Simulation summary

Within ωB97X-D3(BJ), the gas-phase protolysis AlH(CH3)Cl + H2 → AlH2Cl + CH4 is found to have a Al-C distance (reacting bond in the first reactant) of 1.94 Å, a Al-C Mayer bond order (reacting bond in the first reactant) of 1.10, a Hirshfeld charge on the Al in the first reactant of 0.55 e, a H-H distance (reacting bond in the second reactant) of 0.76 Å and a H-H Mayer bond order (reacting bond in the second reactant) of 1.00.